formula  symmetry  method  remark  effective mass of electrons [m_0]
MgInAlSe4  I-4  DFT-r2SCAN  -  0.23
Al<sub>3</sub>GaSiO<sub>8</sub>  Cm  DFT-PBEsol  -  0.37
Cu2CdSiSeTe3  Cm  DFT-PBEsol  doubtful: the gap is so narrow that the bands may be inverted  0.05
Cd<sub>4</sub>Zn<sub>2</sub>Se<sub>3</sub>STe<sub>2</sub>  C2  DFT-PBEsol  -  0.06
NaHfZrN3  C2/m  rev-vdW-DF2  doubtful  0.73
AlNbO<sub>4</sub>  F-43m  BLYP  -  2.52
LiAlTe<sub>2</sub>  P-3m1  DFT-r2SCAN  -  0.29
Al<sub>3</sub>GaS<sub>3</sub>Se<sub>3</sub>  R3  HSE12s  -  0.63